Computed values

compound  symmetry  case  theory  remark  result  observed
BaMg2Bi2  P-3m1  -  DFT-LDA  -  elastic stiffness constant C33 65.74 GPa; elastic stiffness constant C44 28.79 GPa; polycrystalline Poisson's ratio ν (Hill average) 0.243; speed of sound (longitudinal, polycrystalline) 3.442 km s⁻¹; polycrystalline shear wave velocity 2.005 km s⁻¹; elastic-constant Debye temperature T_D 207.3 K  -
Mn3Co3GaSn  P4mm  -  SevenNet-l3i5 (machine-learned potential)  -  elastic stiffness constant C44 124.9 GPa  -
CdI2-type MgBr2  -  biaxially strained by -0.5% in the (0001) plane  PBE+D3(BJ)  -  theoretical direct gap E_g,dir 4.447 eV  unstrained MgBr2 (P-3m1): band gap = 8.2 eV
PdNiSi2  Pmn21  -  DFT (PBE)  -  DOS within ~0.2 eV of E_F 0.267 states/eV per atom  -
Ga6AlP2As5  Cm  -  GFN1-xTB (tight binding)  -  lowest zone-center optical phonon frequency (negative if imaginary) 54.00 cm⁻¹  -
GdTiO3  Pm-3m  -  MACE-MPA-0 (machine-learned potential)  -  atomic volume 12.0 Å³/atom  -
ordered Mg0.375Zn0.625O  Cm  biaxially strained by -0.75% in the (100) plane  rigid-ion Morse (force field)  -  atomic volume 11.7 Å³/atom  -
EuFe2Ni3P3  Cmcm  -  PBE+U  -  atomic volume 13.4 Å³/atom  -
CuAu-ordered CuInS2  P-4m2  uniaxial strain ∥ [100]: +2%  DFT (PBEsol)  -  strain energy 1.902 meV atom⁻¹; uniaxial stress (tension positive) 1.574 GPa  -
Mg2LiIr3In2  P-4m2  -  DFT (PBEsol)  -  theoretical energy gap 0.00 eV  -
ZrGeO4  R-3m  -  DFT-LDA  doubtful  hole effective mass (harmonic mean over directions) 2.362 m_e  -
L10 VIr  P4/mmm  -  revPBE  -  DOS within ~0.2 eV of E_F 1.133 states/eV per atom; mean carrier speed at the Fermi energy 4.257 10⁵ m/s  -